{"compound": "BaAl3", "space_group": "I-4m2", "method": "r2SCAN", "ρ_calc [g/cm³]": 3.47, "E_compound − E_competing phases [meV/atom]": 37, "cohesive energy [eV per atom]": 3.46, "N(EF) [per eV per atom]": 0.41}
{"compound": "La2MgSnO6", "space_group": "R-3", "method": "r2SCAN", "total magnetic moment per atom [μ_B/atom]": 0.0}